Q: What does DFT (PBEsol) give for the Br<sub>Se</sub> defect in rhombohedral Pb<sub>4</sub>S<sub>2</sub>SeTe (R3m, No. 160) (1 in 4) (remark: doubtful: it includes the strain energy of another functional's geometry)?
A: The substitution energy is 0.0 eV.

Q: What does DFT-LDA give for the In<sub>Ge</sub> defect (site 2 of 2) in trigonal Ge<sub>2</sub>SbAsTe<sub>5</sub> (P3m1, No. 156) (1 in 8) (remark: doubtful)?
A: The substitution energy is -0.5 eV.

Q: What does DFT-LDA give for Sc substituting for La in LaYAl2O6 (Imm2) (1 in 4) (remark: doubtful: it includes the strain energy of another functional's geometry)?
A: The substitution energy is 0.9 eV.

Task: estimate the DFT (r2SCAN) result for the P<sub>Se</sub> defect (next to 1 Cd and 3 Zn) in trigonal CdZnSSe (P3m1, No. 156) (1 in 8) (remark: doubtful: it includes the strain energy of another functional's geometry).
Answer: substitution energy 2.1 eV

Task: estimate the DFT (PBE) result for Sb substituting for Ge (site 1 of 2) in SnGeSiN4 (Pm) (1 in 4) (remark: doubtful).
Answer: substitution energy 2.9 eV

Task: estimate the DFT (PBEsol) result for Si substituting for Bi in In2GaP2Bi (P3m1) (1 in 4) (remark: doubtful).
Answer: substitution energy -0.1 eV

Q: What does DFT (PBEsol) give for the Ca<sub>Tl</sub> defect in hexagonal ScTlS<sub>2</sub> (P6<sub>3</sub>/mmc, No. 194) (1 in 8)?
A: The substitution energy is -2.1 eV.

Q: What does SevenNet-0 (machine-learned potential) give for the Sb<sub>Te</sub> defect (next to 1 Hg and 3 Zn) in trigonal HgZnTe<sub>2</sub> (P3m1, No. 156) (1 in 18)?
A: The substitution energy is 0.7 eV.

Q: What does MACE-MPA-0 (machine-learned potential) give for Sb substituting for Sn in SnGe7 (Amm2) (1 in 4)?
A: The substitution energy is 0.3 eV.

Q: What does DFT-LDA give for Si substituting for Al (next to 4 Cu and 4 Ir) in IrCoCuAl3 (P4mm) (1 in 12) (remark: doubtful: it includes the strain energy of another functional's geometry)?
A: The substitution energy is 0.8 eV.

Q: What does DFT-LDA give for the Pb<sub>In</sub> defect in rhombohedral InAl<sub>3</sub>O<sub>6</sub> (R3, No. 146) (1 in 4) (remark: doubtful: it includes the strain energy of another functional's geometry)?
A: The substitution energy is 2.9 eV.

Q: What does PBE+D3(BJ) give for the O<sub>Cl</sub> defect in tetragonal Ba<sub>2</sub>F<sub>2</sub>BrCl (P4mm, No. 99) (1 in 4) (remark: doubtful: it includes the strain energy of another functional's geometry)?
A: The substitution energy is 2.9 eV.

Task: estimate the revPBE result for the La<sub>Ba</sub> defect in hexagonal BaScGeH (P-6m2, No. 187) (1 in 8) (remark: doubtful: it includes the strain energy of another functional's geometry).
Answer: substitution energy -0.1 eV

Q: What does DFT (PBEsol) give for the Sb<sub>Ge</sub> defect (site 2 of 2) in trigonal GeSi<sub>5</sub> (P3m1, No. 156) (1 in 6) (remark: doubtful: it includes the strain energy of another functional's geometry)?
A: The substitution energy is 1.1 eV.

Q: What does TPSS give for Te substituting for As (site 2 of 5) in In3Al2As5 (Cm) (1 in 15) (remark: doubtful: it includes the strain energy of another functional's geometry)?
A: The substitution energy is 0.8 eV.

Q: What does r2SCAN+SOC give for the Sr<sub>Th</sub> defect in cubic ThPt<sub>2</sub> (Fd-3m, No. 227) (1 in 8) (remark: doubtful: it includes the strain energy of another functional's geometry)?
A: The substitution energy is 0.2 eV.

Q: What does DFT (r2SCAN) give for the Zn<sub>Al</sub> defect (site 2 of 2) in D022 niobium trialuminide (1 in 27) (remark: doubtful: it includes the strain energy of another functional's geometry)?
A: The substitution energy is 0.5 eV.

Q: What does DFT (PBEsol) give for the Ge<sub>As</sub> defect in rhombohedral Al<sub>2</sub>PAs (R3m, No. 160) (under +1.2% of biaxial strain in the (0001) plane ({111} on the underlying cubic axes), 1 in 7)?
A: The substitution energy is 2.0 eV.

Task: estimate the DFT (PBE) result for the Co<sub>Os</sub> defect in hexagonal osmium (P6<sub>3</sub>/mmc, No. 194) (1 in 36).
Answer: substitution energy 0.4 eV

Q: What does DFT (PBEsol) give for the Ir<sub>Rh</sub> defect in tetragonal Li<sub>4</sub>RhH<sub>4</sub> (I4/m, No. 87) (1 in 4)?
A: The substitution energy is 0.1 eV.

Q: What does r2SCAN+rVV10 give for the Ni<sub>Si</sub> defect in monoclinic Hf<sub>2</sub>Zr<sub>2</sub>Si<sub>4</sub>Se<sub>3</sub>S (Cm, No. 8) (1 in 16) (remark: doubtful: it includes the strain energy of another functional's geometry)?
A: The substitution energy is 1.5 eV.

Task: estimate the r2SCAN+D3(BJ) result for the Hg<sub>Al</sub> defect (next to 2 As and 2 P) in orthorhombic Al<sub>4</sub>PAs<sub>3</sub> (Amm2, No. 38) (1 in 32).
Answer: substitution energy 2.4 eV

Q: What does vdW-DF-C09 give for the Cu<sub>Zn</sub> defect in trigonal Mg<sub>3</sub>Zn<sub>2</sub>CdO<sub>6</sub> (P31m, No. 157) (1 in 6) (remark: doubtful: it includes the strain energy of another functional's geometry)?
A: The substitution energy is 2.9 eV.

Q: What does PET-OMat-S (machine-learned potential) give for the Al<sub>In</sub> defect (site 4 of 4) in trigonal In<sub>4</sub>Sb<sub>3</sub>As (P3m1, No. 156) (1 in 16)?
A: The substitution energy is -0.1 eV.

Q: What does DFT (PBEsol) give for the I<sub>Se</sub> defect in rhombohedral Mn<sub>2</sub>SSe (R-3m, No. 166) (1 in 7)?
A: The substitution energy is 0.8 eV.

Task: estimate the PW91 result for Zn substituting for In in InCu3O2 (R-3m) (1 in 4) (remark: doubtful: it includes the strain energy of another functional's geometry).
Answer: substitution energy 0.4 eV

Q: What does PET-OMAD-S (machine-learned potential) give for Zn substituting for Al in Ga3AlAs4 (I222) (under +0.5% of biaxial strain in the (100) plane, 1 in 4)?
A: The substitution energy is 0.8 eV.

Task: estimate the DFT (PBE) result for the Co<sub>Mn</sub> defect in NiAs-type manganese monoselenide (1 in 18).
Answer: substitution energy 1.1 eV

Task: estimate the DFT (PBEsol) result for the B<sub>C</sub> defect in hexagonal HfNbCN (P-6m2, No. 187) (1 in 8).
Answer: substitution energy 0.9 eV

Task: estimate the PET-OMat-S (machine-learned potential) result for Si substituting for Al in Nb2AlC MAX phase (P63/mmc) (1 in 8).
Answer: substitution energy -0.1 eV

Task: estimate the PBEsol+D3(BJ) result for the Sb<sub>Ge</sub> defect (site 2 of 5) in monoclinic Ge<sub>5</sub>Si<sub>5</sub>C<sub>2</sub> (Pm, No. 6) (1 in 20) (remark: doubtful: it includes the strain energy of another functional's geometry).
Answer: substitution energy 1.3 eV

Task: estimate the PET-OMat-S (machine-learned potential) result for Al substituting for Sn (site 2 of 2) in SnSi4 (Cm) (1 in 6).
Answer: substitution energy -0.2 eV